Task: estimate the r²SCAN+rVV10 result for the (110) surface of Sc₂CaTe₄ (No. 10).
Answer: surface energy 0.58 J/m^2

Task: estimate the r²SCAN result for the (100) surface of V₇RuLa₈O₃₂ (No. 1) (remark: may be polar).
Answer: surface energy 0.59 J/m^2

Task: estimate the r²SCAN result for the (10-11) surface of Ti3SnN2 (P63/mmc).
Answer: surface energy 1.38 J/m^2

Task: estimate the r²SCAN result for the (111) surface of InLa₂Te (No. 63).
Answer: surface energy 0.64 J/m^2

Q: What does r²SCAN+rVV10 give for the (010) surface of HfAsSe (No. 71)?
A: The surface energy is 0.89 J/m^2.

Q: What does r²SCAN+rVV10 give for the (112̄2) surface of Sn₃AgTi₅ (No. 193)?
A: The surface energy is 1.61 J/m^2.

Task: estimate the r²SCAN result for the (303̄1) surface of Ti₃Zr₄ (No. 176).
Answer: surface energy 1.94 J/m^2

Task: estimate the r²SCAN+rVV10 result for the (100) surface of BaZnSbF (P4/nmm).
Answer: surface energy 0.68 J/m^2

Q: What does r²SCAN+rVV10 give for the (010) surface of orthorhombic perovskite NbSrO₃?
A: The surface energy is 1.50 J/m^2.

Q: What does r²SCAN+rVV10 give for the (210) surface of B2 GaRu?
A: The surface energy is 2.54 J/m^2.

Task: estimate the r²SCAN result for the (103) surface of Bi₂ZnBa (No. 139).
Answer: surface energy 0.42 J/m^2

Task: estimate the r²SCAN result for the (0001) surface of Al₃Zr₂C₄ (No. 194).
Answer: surface energy 1.71 J/m^2

Q: What does r²SCAN+rVV10 give for the (101̄2) surface of Sc₃SbN₂ (No. 194)?
A: The surface energy is 1.42 J/m^2.

Q: What does r²SCAN give for the (201) surface of TiTl₂O₃ (No. 62)?
A: The surface energy is 0.31 J/m^2.

Task: estimate the r²SCAN result for the (100) surface of TiZr₃N₄ (No. 221).
Answer: surface energy 1.53 J/m^2

Q: What does r²SCAN give for the (2-1-12) surface of KTiIO6 (P312)?
A: The surface energy is 0.55 J/m^2.

Task: estimate the r²SCAN result for the (110) surface of calcium metavanadate (CaV₂O₆) (No. 12).
Answer: surface energy 0.58 J/m^2

Q: What does r²SCAN give for the (107) surface of AuZr₂ (No. 139)?
A: The surface energy is 1.70 J/m^2.

Q: What does r²SCAN give for the (001) surface of strontium orthoborate (Sr₃(BO₃)₂) (No. 58)?
A: The surface energy is 0.82 J/m^2.

Q: What does r²SCAN give for the (1-11) surface of Ca32Ti7MoN32 (P1) (remark: may be polar)?
A: The surface energy is 1.03 J/m^2.

Task: estimate the r²SCAN result for the (10-11) surface of La2Rh3Ga (R-3m).
Answer: surface energy 1.23 J/m^2

Q: What does r²SCAN give for the (112̄0) surface of Al₂Co₃Fe (No. 164)?
A: The surface energy is 2.43 J/m^2.

Q: What does r²SCAN+U give for the (101) surface of Y16Mo15SbO48 (P-1) (remark: may be polar)?
A: The surface energy is 1.64 J/m^2.

Q: What does r²SCAN give for the (121) surface of MnIr4 (I4/m)?
A: The surface energy is 2.31 J/m^2.

Q: What does r²SCAN+rVV10 give for the (221) surface of Re₂MoTi (No. 225)?
A: The surface energy is 3.88 J/m^2.

Task: estimate the r²SCAN+rVV10 result for the (211) surface of Cd2SnSiAs4 (I-4).
Answer: surface energy 0.79 J/m^2

Task: estimate the r²SCAN result for the (001) surface of Ru₉CoTc₃ (No. 6).
Answer: surface energy 2.68 J/m^2

Q: What does r²SCAN give for the (010) surface of SrCoRuO5 (P21/c)?
A: The surface energy is 0.57 J/m^2.

Task: estimate the PBEsol result for the (101̄6) surface of InPt₂Dy (No. 194).
Answer: surface energy 1.41 J/m^2

Task: estimate the PBEsol result for the (100) surface of RuZr₅Sb₂ (No. 140).
Answer: surface energy 1.30 J/m^2

Q: What does r²SCAN give for the (021) surface of LaSnGe (Cmcm)?
A: The surface energy is 0.73 J/m^2.

Q: What does r²SCAN give for the (111) surface of strontium aluminate (SrAl₂O₄) (No. 63) (remark: perhaps lowered by a distortion)?
A: The surface energy is 0.65 J/m^2.